crystal	space group	case	theory	remark	work function [eV]
Ti2GaSi3	Amm2	(010) surface plane, 7.1 Å slab	PBEsol	-	4.2
LaScCu4	P6/mmm	(10-10) surface plane, 3.7 Å slab	HISS	-	4.2
BaPtIn3	P4/nmm	(100) surface plane, 7.2 Å slab	r2SCAN+SOC	-	3.7
Ni3Cu2Al5	Cmmm	(100) surface plane, 8.1 Å slab	SG4	-	4.7
Pt5In2	Cccm	(010) surface plane, 12.2 Å slab	PBEsol	-	4.9
TaWS3Se	-	neutral V_{S} (site 1 of 3) in a sheet, 36 atoms/cell	r2SCAN	doubtful	5.7
PdNi2B	Cmcm	(001) surface plane, 10.0 Å slab	EV93	-	3.6
Nb3Ru	Immm	(010) surface, 9.0 Å film	HSE06	-	4.4
Y6In2N	Fm-3m	(111) surface plane, 22.1 Å slab	HSE06	-	3.6
LaPdGe2	-	(001) film, about 9 Å thick	HSE06	-	3.9
Sc5HfZn6	-	(010) film, about 14 Å thick ({110} on the underlying cubic axes), with Lu for the outermost Sc	HSEsol	-	3.7
MgIr4	I4/m	(110) surface plane, 8.6 Å slab	HSEsol	-	5.3